DFT results

lone Mg adatom at a square-microfaceted A step on Ni(111) by RPBE → distance to the nearest Ni atom (at the step's foot) 2.57 Å, Bader charge (at the step's foot) 1.30 e, magnitude of its Hirshfeld spin moment (at the step's foot) 0.06 μB